Computed values

Task: estimate the HSE06 result for a (001) slab of TaRh₂ in I4₁/amd (12.0 Å film).
Answer: density of states within about 0.2 eV of the Fermi level 0.370 states/eV per atom

Task: estimate the r²SCAN result for a (010) slab of BaGaSnSb₃ in P2₁/m (9.0 Å film) (remark: doubtful: it includes the strain energy of another functional's geometry).
Answer: surface energy 0.37 J/m²

Task: estimate the PET-OMat-S (machine-learned potential) result for a (100) slab of ScPt₂Si₂ in P4/nmm (7.7 Å film).
Answer: surface energy 1.35 J/m²

Q: What does TM give for a (010) slab of PbSnSSe in P2₁/m (6.3 Å film)?
A: The ionization potential is 4.48 eV.

Task: estimate the r2SCAN+D3(BJ) result for Na_Ca (4-fold site) in Ca₃SnF₂ in Cmcm (1 in 12).
Answer: net spin moment of the cell 1 μB and largest spin moment on one atom 0.179 μB

Task: estimate the PET-OMAD-S (machine-learned potential) result for neutral Va_Ga (site 6 of 6) in Ga₆PAs₂Sb₃ in P1 (24-atom cell, from the pure elements).
Answer: defect formation energy 2.31 eV

Task: estimate the PBEsol result for neutral Mo_W in ordered W₀.₅Mo₀.₅Rh in I4/mmm (32-atom cell).
Answer: density of states within about 0.4 eV of the Fermi level 0.607 states/eV per atom

Q: What does PET-OMAD-S (machine-learned potential) give for Bi_Sn in Pt₉ZnSn₂ in P4/mmm (1 in 8)?
A: The substitution energy is 1.42 eV.

Task: estimate the HSE06 result for a (110) slab of K₂VBr₆ in C2/m (11.7 Å film).
Answer: mean distance to the nearest neighbour 2.665 Å, distance between the film's outermost nuclei 9.110 Å and shortest distance between two atoms 2.405 Å

Q: What does SevenNet-0+D3(BJ) (machine-learned potential) give for a (0001) slab of Y₄Zr₃O₁₂ in R-3 (8.8 Å film)?
A: The surface energy is 1.16 J/m².

Task: estimate the PET-OMat-S (machine-learned potential) result for a neutral As vacancy in UAs in Pm-3m (32-atom cell, As-rich).
Answer: defect formation energy 2.68 eV

Task: estimate the LDA result for Nb8Mn5Fe3 in Pm-3m.
Answer: calculated band gap 0.00 eV